Computed values

| Compound | Case | Functional | Remark | ¹¹⁵In isotropic hyperfine coupling constant [MHz] | A_min(¹¹⁵In) (hyperfine principal value of smallest magnitude) [MHz] | Principal ¹¹⁵In hyperfine coupling constant of intermediate magnitude [MHz] | A_max(¹¹⁵In) (hyperfine principal value of largest magnitude) [MHz] |
|---|---|---|---|---|---|---|---|
| amorphous InGaZnO4 | In atom (neighbours O at 2.09, 2.17, 2.19, 2.20, 2.33 and 2.60 Å; nearest metal Ga at 3.13 Å; 4.62 Å from the defect) at an O vacancy (charge +1; the missing O was bonded to 1 In, 1 Ga and 2 Zn; nearest metals Ga at 1.8 Å, Zn at 2.1 Å, Zn at 2.1 Å, In at 2.7 Å and In at 3.2 Å) | LAK on r2SCAN geometries | not checked against measurements; a learned potential made the glass; the isotropic part lacks core polarization; this form is never the stable one in HSE06 | 36.6 | 35.2 | 35.4 | 39.1 |